DFT results

At the DFT-r2SCAN level, TiCoPtGa (space group I-4m2) shows a lowest optical phonon at the zone centre (negative if imaginary) of 130.5 cm⁻¹. According to DFT-r2SCAN, Y2AgSn (space group P4/mmm) has a resistivity times mean free path, ρλ (in the basal plane) of 12.85 10⁻¹⁶ Ω m² and a resistivity times mean free path, ρλ (along c) of 18.45 10⁻¹⁶ Ω m². At the DFT-r2SCAN level, Ti2PtPd (space group Cmmm) shows a density of states within about 0.2 eV of the Fermi level of 1.068 states/eV per atom, a mean Fermi velocity of 3.735 10⁵ m/s, a Drude plasma energy (mean over directions) of 5.748 eV and a resistivity times mean free path, ρλ (mean over directions) of 6.719 10⁻¹⁶ Ω m². At the HISS level, ScPt2In (space group Cmcm) shows a calculated band gap of 0.00 eV.